With r2SCAN+rVV10, we obtain for the reaction La-O + H2S → La-SH + H-O of one molecule with one La-O bond in amorphous La2Si2O7 (at one 2.43 Å bond picked as typical, with the attacked La bonded to 6 O, and the leaving O to 1 Si and 2 La at angles of 116° and 136° to the bond, in the product) (remark: a learned potential made the glass; other bonds change too; the attacked bond doesn't fully break) a La–O distance (attacked atom to leaving atom) of 2.82 Å, a r(La_attacked–S_molecule) of 3.27 Å, an internuclear distance r from the transferred H to the S of the attacking molecule of 1.84 Å and an interatomic distance between the departing O and the migrating H of 1.07 Å.